Computed values

PET-OMAD-S (machine-learned potential) predicts that cubic LiRuGa2 [Fm-3m] has an enthalpy of formation of -0.34 eV atom⁻¹.
MACE-MPA-0 (machine-learned potential) predicts that NiRhAl [P3m1] has an enthalpy of formation of -0.37 eV atom⁻¹.